r2SCAN+rVV10 run on bare W(110) slab, reaction Hf(NMe2)4 → C8H23HfN4* + H* (by C-H scission; Hf(NMe2)4 = tetrakis(dimethylamido)hafnium) at a full inhibitor layer of C6H6 (bound by C6H6 → C6H5* + ½ H2; 2.7 per nm²), supercell area of 1.48 nm² finished: Bader atomic charge of the W atom taking part in the reaction, at the transition state = 0.21 e, Bader atomic charge of the C atom taking part in the reaction, at the transition state = 0.65 e, Bader atomic charge of the H atom taking part in the reaction, at the transition state = -0.40 e
r2SCAN+rVV10 run on α-cristobalite SiO2(101) with 4.9 single silanols per nm², reaction O-WF5* + Si2H6 → O-WHF4* + SiH2(SiH3)F (ligand swap with a co-reactant; following O-H* + WF6 → O-WF5* + HF; the grafted W is bonded to one O of the surface), 1.63 nm² cell finished: Bader atomic charge Q(W) of the reacting atom in the transition-state structure = 3.29 e, Bader atomic charge Q(F) of the reacting atom in the transition-state structure = -0.79 e, Bader atomic charge Q(Si) of the reacting atom in the transition-state structure = 2.23 e, Bader atomic charge Q(H) of the reacting atom in the transition-state structure = -0.55 e
r2SCAN+rVV10 run on bare monoclinic WO3(001), etch step NF3(g) → 2 F (each on 1 W) + NF (on 1 O) (NF3 breaking its N-F bond), 1.08 nm² cell finished: qTS(W) of the reacting atom (Bader) = 3.21 e, qTS(O) of the reacting atom (Bader) = -1.06 e, qTS(N) of the reacting atom (Bader) = 0.90 e, qTS(F) of the reacting atom (Bader) = -0.61 e